formula	space group	case	method	remark	result	observed
Ga₄BSb₅	I4̄m2	-	GGA-PBEsol	-	heat of formation 0.07 eV per atom	-
strontium thioaluminate	I422	-	HSE06+BSE	-	589 nm refractive index with excitonic contributions included 2.347	-
Be₆S₅O	P31m	-	GGA-PBEsol	without LO-TO splitting	highest Γ-point phonon frequency 678 1/cm	-
Pb₃GeO	Imma	-	r²SCAN	without LO-TO splitting	highest Γ-point phonon frequency 289 1/cm	-
Fe₃AlNi₂	P3m1	-	PET-OMat-S (machine-learned potential)	-	lowest optical-branch frequency at the BZ center (negative for an imaginary mode) 87.19 1/cm	-
BeZnSe2	Pmc21	-	r²SCAN	without LO-TO splitting	highest Γ-point phonon frequency 518 1/cm	-
RhSi2	Fm-3m	-	HISS	-	C44 27.82 GPa; Hill-averaged Poisson ratio 0.463; longitudinal wave speed cL in a polycrystal 5.873 km s⁻¹; transverse wave speed cT in a polycrystalline solid 1.542 km s⁻¹; Debye temperature (elastic) 214.6 K	-
Li2Ni4As3P	Amm2	-	DFT-LDA	doubtful: it includes the strain energy of another functional's geometry	ΔH_mix relative to LiNi₂P₂ (I4/mmm) and LiNi₂As₂ (I4/mmm) 6.223 meV/atom	-
LiBGeO4	I-4	-	HSE	-	density 3.655 g/cm³; average nearest-neighbor distance 1.586 Å; cell parameter a 4.499 Å; c-axis length 6.931 Å; average of the 4 shortest interatomic distances from the Ge site 1.752 Å	a = 4.501, c = 6.898 Å
RbK₂P	Fm3̄m	-	GGA-PBEsol	doubtful	mean clamped-ion dielectric constant 6.430; long-wavelength index of refraction (isotropic average) 2.536	-
V3FeO6	R3	-	PET-OMat-S (machine-learned potential)	-	atomic volume 10.7 Å^3/atom	-
yttrium orthoaluminate	Pnma	-0.8% (001) biaxial strain	HISS	-	computed band gap 8.22 eV	-
Y₂S₂Se	Immm	shear strain of +6.75% between the [010] and [100] directions	DD-r2SCANH	-	computed band gap 3.04 eV	-
Rb₂InLuS₄	P2/m	cell parameters taken from Rb₂InScS₄	r²SCAN	-	computed band gap 1.95 eV	-
hcp calcium	-	-	PET-OMAD-S (machine-learned potential)	-	GH 7.95 GPa; E_Hill 20.78 GPa; structural energy difference ΔE relative to the fcc phase 5.24 meV/atom; Hill-averaged Poisson ratio 0.306; longitudinal wave speed cL in a polycrystal 4.170 km s⁻¹; transverse wave speed cT in a polycrystalline solid 2.203 km s⁻¹	Ca (Fm-3m): shear modulus 7.35 GPa, transverse speed of sound 2.49 km/s; Ca (fcc, Fm-3m): Poisson's ratio 0.31 (polycrystal); Ca (α (Cu type, fcc), Fm-3m): Young's modulus 19.6 GPa (348 K), longitudinal speed of sound 4180 m/s, or 4.18 km/s
Ca₃S₂Se	P3̄m1	-1.2% (101̄0) biaxial strain	r2SCANh	-	computed lowest direct band-gap energy E_dir 3.896 eV	-
Ti4Ga3	P6/mmm	-	GGA-PBEsol	-	intrinsic resistivity at 300 K 16.7 μΩ·cm	-
K₂TlAsCl₆	R3	(112̄0) biaxial strain, ε∥ = +1.6%, ε⊥ = 0	MACE-MPA-0 (machine-learned potential)	-	lowest optical-branch frequency at the BZ center (negative for an imaginary mode) 32.35 1/cm	-
In₃AlAs₂Sb₂	P3m1	external pressure of 6 GPa	MACE-MPA-0+D3(BJ) (machine-learned potential)	-	atomic volume 27.2 Å^3/atom	-
Ta₃PtN	Pm3̄m	-	rVV10	-	near-Fermi-level density of states (DOS, window half-width ≈ 0.2 eV) 0.750 states/eV per atom	-
hexagonal cadmium sulphide	-	-	r²SCAN	-	cell parameter a 4.164 Å; c-axis length 6.766 Å; density 4.723 g/cm³; average nearest-neighbor distance 2.544 Å; average nearest-neighbor distance around Cd (CN = 4) 2.546 Å	a = 4.137 Å (hexagonal), density 4.82 g/cm³ (300 K)
Ca₄OS₃	Pmn2₁	-	PBE0	-	atomic volume 25.2 Å^3/atom	-
Ba3LaY3O9	R3	-	GGA-PBEsol	-	compression modulus 109 GPa	-
VNiIrPt	Pmmm	-	HSE	doubtful; without LO-TO splitting	highest Γ-point phonon frequency 251 1/cm	-